First-principles data

When hexagonal lutetium monochloride (LuCl) (space group P-6m2) is calculated with r2SCAN meta-GGA, the formation energy is -1.4 eV per atom.

We ran r2SCAN meta-GGA on rhombohedral Hf6O (space group R-3) and found that its formation energy is -0.9 eV per atom.

We ran r2SCAN meta-GGA on cubic Pr2Ni2O7 (space group Fd-3m) and found that its formation energy is -2.0 eV per atom.

We ran r2SCAN meta-GGA on trigonal Al2HfTi5N9H2 (space group P3m1) and found that its formation energy is -1.6 eV per atom.

When monoclinic Hf4Ta3Mo4Os (space group C2/m) is calculated with r2SCAN meta-GGA, the formation energy is -0.2 eV per atom.

When rhombohedral KSc2Te4 (space group R-3m) is calculated with r2SCAN meta-GGA, the formation energy is -1.3 eV per atom.

When trigonal NaAgTa2N4 (space group P-3m1) is calculated with HSE06 hybrid DFT, the formation energy is -0.7 eV per atom.

When monoclinic Gd2ReMnB4 (space group P2_1/m) is calculated with r2SCAN meta-GGA, the formation energy is -0.5 eV per atom.

We ran r2SCAN+U on trigonal Mg2VO3 (space group P-3m1) and found that its formation energy is -2.7 eV per atom.

When orthorhombic Ti2TaRe3 (space group Cmmm) is calculated with r2SCAN meta-GGA, the formation energy is -0.5 eV per atom.

When tetragonal BaCu2O4 (space group P4/mnc) is calculated with r2SCAN+U, the formation energy is -1.4 eV per atom.

When pyrite-type silicon diphosphide is calculated with r2SCAN meta-GGA, the formation energy is -0.1 eV per atom.

We ran r2SCAN+rVV10 on hexagonal TlTaS2 (space group P-6m2) and found that its formation energy is -1.0 eV per atom.

We ran r2SCAN meta-GGA on orthorhombic Ti3NbN4 (space group Cmmm) and found that its formation energy is -1.7 eV per atom.

When orthorhombic Cu3In (space group Cmcm) is calculated with DFT-LDA, the formation energy is 0.0 eV per atom.

When tetragonal BaAu2O4 (space group I4_1/a) is calculated with B3LYP, the formation energy is -1.1 eV per atom.

When tetragonal Ge4SiO4Te2S4 (space group I-4) is calculated with r2SCANh, the formation energy is -1.1 eV per atom.

When triclinic AlSiS3 (space group P-1) is calculated with HSE06+D3, the formation energy is -0.8 eV per atom.

We ran r2SCAN meta-GGA on MoOs4B5 (space group P-6m2) and found that its formation energy is -0.2 eV per atom.

We ran r2SCAN meta-GGA on orthorhombic CuAlSeS (space group I2_12_12_1) and found that its formation energy is -0.9 eV per atom.

We ran r2SCAN meta-GGA on monoclinic Cu2SiTe3 (space group Cc) and found that its formation energy is -0.1 eV per atom.

When monoclinic Y2Sc3S6 (space group C2/m) is calculated with r2SCAN+rVV10, the formation energy is -2.3 eV per atom.

We ran r2SCAN+rVV10 on As2Te3 (space group P21/c) and found that its formation energy is 0.0 eV per atom. In the lab, As2Te3 (C2/m) shows a formation enthalpy of -9 kcal/mol (298 K).

When hexagonal Na2As (space group P-62m) is calculated with r2SCAN meta-GGA, the formation energy is -0.5 eV per atom.

We ran r2SCAN meta-GGA on tetragonal VOsSb3 (space group P-4c2) and found that its formation energy is 0.1 eV per atom.

We ran r2SCAN meta-GGA on HfNb2Cu (space group C2/m) and found that its formation energy is -0.1 eV per atom.

We ran r2SCAN meta-GGA on Li4Al2Ti5Nb4O25 (space group P1) and found that its formation energy is -3.0 eV per atom.

We ran r2SCAN+D4 on trigonal Ge(SeO4)2 (space group P-3) and found that its formation energy is -0.9 eV per atom.

We ran r2SCAN+U on KCuO2 (space group I41/amd) and found that its formation energy is -1.1 eV per atom.

We ran HSE06 hybrid DFT on rhombohedral Y6MgC3S4 (space group R-3m) and found that its formation energy is -1.5 eV per atom.

We ran r2SCAN+rVV10 on rhombohedral MgSb2Se2S2 (space group R-3m) and found that its formation energy is -0.6 eV per atom.

We ran r2SCAN+rVV10 on tetragonal CuInGe2N4 (space group I-4) and found that its formation energy is -0.1 eV per atom.